Calculated properties

InF3 (R-3c) by r²SCAN+rVV10, averaged at 300 K → average effective mass of holes 6.58 m0
Cd2SnF6 (P-31m) by r²SCAN+rVV10, averaged at 300 K → average effective mass of holes 1.27 m0
Cd2ZnCl6 (No. 162) by r²SCAN+D4, averaged at 300 K → average effective mass of holes 2.81 m0
SnSiO4 (Cmcm) by r²SCAN+rVV10, averaged at 300 K → average effective mass of holes 1.66 m0
tellurium chloride pentafluoride (No. 1) by r²SCAN+rVV10, averaged at 300 K → average effective mass of holes 11.58 m0